First-principles data

compound, symmetry, observed, functional, remark, ΔHf [eV per atom]
BaSr3H4As4, "Imm2, #44", -, r2SCAN, -, -0.81
ZrTi2Ga4, "I4/mmm, #139", -, PBEsol, -, -0.58
CuGa2AsTe2, "I-4m2, #119", -, SCAN, doubtful: it includes the strain energy of another functional's geometry, -0.31
SrTiO3, R-3c, "SrTiO3 (perovskite, Pm-3m): formation enthalpy = -397 kcal/mol, or -3.44 eV/atom (298 K)", WC, -, -3.38
Mg2ScPd2, "C2/m, #12", -, PBEsol, -, -0.61
ordered W0.5Mo1.5Ta, "Cmm2, #35", -, PBEsol, -, -0.04
PtSeSO8, Cm, -, MACE-MPA-0+D3(BJ) (machine-learned potential), -, -0.87
CaWF6, P312, -, r2SCAN, -, -3.05
chalcopyrite AgAlTe2, -, -, MS2, doubtful: it includes the strain energy of another functional's geometry, -0.36
Co2PdAl3, P4/mmm, -, RPA@PBEsol, doubtful: it includes the strain energy of another functional's geometry, -0.62
Nb2PtAu, "P4/mmm, #123", -, LDA, -, -0.39
W4C2SiGe, P-6m2, -, rSCAN, -, 0.12
CsKOsO4, I-4, -, HSE06, -, -1.33
MgCd3S2Se2, "R-3m, #166", -, PBEsol, -, -0.73
CaLaPdAg, "Amm2, #38", -, PBEsol, -, -0.51
Mg2Cd2S3Te, "R3m, #160", -, LDA, doubtful: it includes the strain energy of another functional's geometry, -0.88
Rh3PtAl4, "P4/mmm, #123", -, MACE-MPA-0 (machine-learned potential), -, -1.05
In2Al2P3As, "R3m, #160", -, r2SCAN, -, -0.51
Ag3CuAl4, P4/mmm, -, HSE06, -, -0.03
ordered GaP0.8Sb0.2, "I-4m2, #119", -, r2SCAN, -, -0.42
YScOSe2, "P4/nmm, #129", -, MACE-MPA-0 (machine-learned potential), -, -2.39
Y2ZrZn, P4mm, -, HSE06, doubtful: it includes the strain energy of another functional's geometry, -0.09
Pb3HgTe4, Pm, -, PBEsol, -, -0.17
Gd2Co2Si5Ge, "Amm2, #38", -, r2SCAN, -, -0.60